Computed values

Si₂H₆/α-quartz SiO₂(0001), geminal silanol density 9.7 nm⁻², molecular adsorption, coverage 0.70 nm⁻² by r2SCAN+rVV10 → shortest nonbonded Si···O distance between adsorbate Si and surface O 3.30 angstrom, largest-magnitude change in Si-Si bond length on adsorption (signed) 0.004 angstrom, largest-magnitude change in Si-H bond length on adsorption (signed) -0.001 angstrom
SiH₄ on Si₀.₅Ge₀.₅(100) with mixed Si–Ge dimers, OH on the Si end and H on the Ge end, on alternate sides of the row, molecular adsorption, coverage 0.82 nm⁻² by r2SCAN+rVV10 (remark: one random arrangement of the alloy) → shortest nonbonded Si···O distance between adsorbate Si and surface O 2.92 angstrom, largest-magnitude change in Si-H bond length on adsorption (signed) 0.016 angstrom